DFT results

compound; case; theory; remark; result
O-deficient site (V_O) with added Cl close to the a-Al2O3/a-InGa3Zn2O8 interface; at a depth of 0.7 Å in amorphous Al2O3 from interface 1; r²SCAN; "one site in one model; a lower structure may be missing; not checked against measurements"; "chlorine binding energy (positive when bound, relative to the free atom) for EF at the top of the valence band of amorphous InGa3Zn2O8 0.80 eV; dissociation energy for release of a free Cl atom, EF at midgap of a-InGa3Zn2O8 1.65 eV; Eb(Cl) at EF = EC of a-InGa3Zn2O8 (vs. free Cl atom, Eb > 0 means bound) 2.51 eV"
O-deficient site (V_O) with added Cl close to the a-HfO2/a-In2O3 interface; at a depth of 0.0 Å in amorphous HfO2 from interface 1; HSE; "one site in one model; a lower structure may be missing; not checked against measurements"; "chlorine binding energy (positive when bound, relative to the free atom) for EF at the top of the valence band of amorphous In2O3 -0.06 eV; dissociation energy for release of a free Cl atom, EF at midgap of a-In2O3 0.96 eV; Eb(Cl) at EF = EC of a-In2O3 (vs. free Cl atom, Eb > 0 means bound) 1.98 eV"
O-deficient site (V_O) with added Cl close to the a-SiO2/a-InGaZnO4 interface; at a depth of 1.2 Å in amorphous InGaZnO4 from interface 2; HSE; "one site in one model; includes a wider rearrangement of the stack; a lower structure may be missing; not checked against measurements"; "chlorine binding energy (positive when bound, relative to the free atom) for EF at the top of the valence band of amorphous InGaZnO4 1.46 eV; dissociation energy for release of a free Cl atom, EF at midgap of a-InGaZnO4 2.77 eV"